Computed values

formula  symmetry  theory  result
Nb3V8W  P3m1  DFT-r2SCAN  average Bader volume per Nb atom 16.6 Å3; average Bader volume per V atom 13.3 Å3; average Bader volume per W atom 21.9 Å3
barium palladium germanide (Ba4Pd3Ge)  Pmm2  DFT-r2SCAN  n(Ba 5p) per atom summed over filled states 6.0; mean energy of the filled barium 5p states measured from the Fermi level -13.93 eV; n(Pd 4d) per atom summed over filled states 9.6; mean energy of the filled palladium 4d states measured from the Fermi level -2.55 eV; n(Ge 4s) per atom summed over filled states 1.7; mean energy of the filled germanium 4s states measured from the Fermi level -7.88 eV
Gd2ThP3  Immm  DFT-r2SCAN  plasma frequency 3.66 eV; Fermi-surface rms average of vF 6.76 ×10⁵ m/s; product of resistivity and mean free path 25.5 ×10⁻¹⁶ Ω m²; lowest Drude plasma frequency 3.18 eV; maximum plasma frequency 3.95 eV; ρλ along the most favorable axis 22.2 ×10⁻¹⁶ Ω m²
LiTi3Nb(PO4)6  R3  DFT-r2SCAN  energy above the hull (EAH) 9 meV/atom; E_coh 5.89 eV/atom; theoretical density 2.95 g/cm^3